According to PET-OMat-S (machine-learned potential), Mo2ScB6 (P6/mmm) has a mean atomic volume of 9.1 Å3/atom.
At the r²SCAN level, In3AlSb2As2 (C2) shows a mean atomic volume of 30.1 Å3/atom.
At the SCAN+rVV10 level, Ti4AlGe (I422) shows a mean atomic volume of 16.4 Å3/atom.
At the r²SCAN level, PbSe2 (I4/mcm) (-0.75% uniaxial strain along [100]) shows a mean atomic volume of 27.3 Å3/atom.
At the r2SCAN+SOC level, Zn4Y3LaCa4 (Cm) shows a mean atomic volume of 28.8 Å3/atom.
According to HSE, Heusler SnPd2Zr has a mean atomic volume of 17.8 Å3/atom.
According to GGA-PBEsol, SnCuLa3Se7 (P63) has a mean atomic volume of 25.4 Å3/atom.
At the GGA-PBEsol level, Ag8VNb (Cmmm) shows a mean atomic volume of 16.3 Å3/atom.
According to GGA-PBEsol, PbCaTe2 (Cmmm) has a mean atomic volume of 32.5 Å3/atom.
According to HSE, Fe2CoGe (F-43m) has a mean atomic volume of 12.1 Å3/atom.
At the AM05 level, Cd4HgSe2Te3 (Imm2) shows a mean atomic volume of 32.8 Å3/atom.
At the GGA-PBEsol level, Cd6S5Se (Pmm2) shows a mean atomic volume of 25.2 Å3/atom.